DFT results

HfZr2CN2 (space group P-3m1), on the lattice of HfNb2CN2 / r2SCAN / average DOS within approximately ±0.2 eV of the Fermi level 0.258 states/eV per atom
trigonal intermetallic CoAg2 (space group P-3m1), fixed CoCu2 cell / PBE / average DOS within approximately ±0.2 eV of the Fermi level 0.731 states/eV per atom / ⟨vF⟩ 4.083 10⁵ m/s / spin polarization P close to the Fermi level -56.06 % / highest spin magnetic moment among all atomic sites 1.271 μ_B